At the ωB97M-V//ωB97X-D3(BJ) level, gaseous GeH2(SiMe3) (name: dihydrido(trimethylsilyl)germanium) (remark: not checked against measurements) shows an adiabatic ionization energy of 6.83 eV. According to RPBE//r²SCAN+rVV10, the reaction As (adatom) + Si (top layer) → As (top layer) + Si (adatom) (an adatom's exchange into the top layer) on clean Si(001)-2×1, strained by +3.0% in its plane (2.51 nm² cell) (remark: not checked against measurements; a bare dimer is flat rather than buckled in some state; a structure isn't fully relaxed; its electronic state is in doubt; on this stretched face a flat dimer may be lower) has an activation barrier of 1.18 eV and a reverse barrier of 1.36 eV. According to r2SCAN meta-GGA, the (120) twin interface in monoclinic HfO2 (remark: not checked against measurements; a lower structure may exist) has a work of separation of 1.97 J/m². At the ωB97M-V//r²SCAN+rVV10 level, an inhibitor layer of ethanol (bound by EtOH + OH* → C2H5O* + H2O) on non-crystalline TiO2 with 4.1 surface OH groups per square nanometer (1.46 nm² supercell) (remark: r2SCAN+rVV10 missed its lab check on layers' densities and losses; one patch of a glass that a learned potential made; sensitive to the site) shows a saturation coverage (until sites run out or further molecules gain over 0.6 eV less than the first) of 4.1 molecules per nm². According to HSE06 at r²SCAN's lattice, N_i–Al_Ga in wurtzite gallium(III) nitride (No. 186) (charge -1, C1 symmetry, local vibrational mode: the 2nd highest of 8) has a harmonic wavenumber of 818 cm-1. At the r2SCAN meta-GGA level, layered hexagonal (held flat) GaN with Sc on 33.3% of the cation sites (clamped to the wurtzite phase's (0001) plane at -2% biaxial strain, one quasi-random Ga32Sc16N48 cell) (remark: not checked against measurements) shows an energy relative to the wurtzite film of 444.2 meV per formula unit. At the optB88-vdW//rev-vdW-DF2 level, the elementary step CH2CH(CH2)O* + O* → CH2CH(CH)O* + OH* on Rh(211) (remark: not checked against measurements) shows a reaction energy (each species adsorbed separately) of -0.44 eV. At the HSE06 on r²SCAN+rVV10 geometries level, rutile-structured TiO2 with 2 gallium substituted for titanium and 1 missing oxygen atom per 16 formula units (most stable of the configurations tested, unstressed, monoclinic Cm) (remark: not checked against measurements) shows a calculated band gap of 3.53 eV.